{"compound": "BiTe2", "space_group": "P-3m1", "system": "wavelength: 250, thickness: 10", "method": "PBEsol, from the optical spectrum", "plasma frequency of the conduction electrons [eV]": 7.83}
{"compound": "LiMgCdIn", "space_group": "F-43m", "method": "r2SCAN, from the optical spectrum", "plasma frequency of the conduction electrons [eV]": 7.65}
{"compound": "KAu5", "space_group": "P6/mmm", "method": "r2SCAN, from the optical spectrum", "plasma frequency of the conduction electrons [eV]": 5.58}
{"compound": "Ta2B", "space_group": "I4/mcm", "method": "r2SCAN, from the optical spectrum", "plasma frequency of the conduction electrons [eV]": 4.66}
{"compound": "SnTl2Ca", "space_group": "P4/mmm", "method": "r2SCAN, from the optical spectrum", "plasma frequency of the conduction electrons [eV]": 7.26}
{"compound": "Zn3HgY2", "space_group": "P6/mmm", "system": "wavelength: 633, thickness: 10", "method": "PBE, from the optical spectrum", "plasma frequency of the conduction electrons [eV]": 4.70}
{"compound": "Zr2BBr2", "space_group": "P-3m1", "method": "r2SCAN, from the optical spectrum", "plasma frequency of the conduction electrons [eV]": 3.58}
{"compound": "CaSiB5", "space_group": "P4mm", "method": "r2SCAN, from the optical spectrum", "plasma frequency of the conduction electrons [eV]": 4.87}
{"compound": "Pd2YSi2", "space_group": "I4/mmm", "system": "wavelength: 800, thickness: 10", "method": "PBEsol, from the optical spectrum", "plasma frequency of the conduction electrons [eV]": 5.43}
{"compound": "Bi3Na2K", "space_group": "P4/mmm", "method": "r2SCAN+rVV10, from the optical spectrum", "plasma frequency of the conduction electrons [eV]": 7.06}
{"compound": "CuSrSi", "space_group": "P-6m2", "system": "wavelength: 555, thickness: 10", "method": "PBEsol, from the optical spectrum", "plasma frequency of the conduction electrons [eV]": 4.88}
{"compound": "RhMg2Ca", "space_group": "Cmcm", "method": "r2SCAN, from the optical spectrum", "plasma frequency of the conduction electrons [eV]": 4.34}
{"compound": "NaSrBiI2", "space_group": "P4/nmm", "method": "r2SCAN, from the optical spectrum", "plasma frequency of the conduction electrons [eV]": 4.02}
{"compound": "AlCu2Sr", "space_group": "R-3m", "method": "r2SCAN, from the optical spectrum", "plasma frequency of the conduction electrons [eV]": 5.82}
{"compound": "LaGa2Al2", "space_group": "I4/mmm", "system": "wavelength: 633, thickness: 10", "method": "r2SCAN, from the optical spectrum", "plasma frequency of the conduction electrons [eV]": 5.24}
{"compound": "Ga6Mg11Na2", "space_group": "R-3m", "method": "r2SCAN, from the optical spectrum", "plasma frequency of the conduction electrons [eV]": 5.02}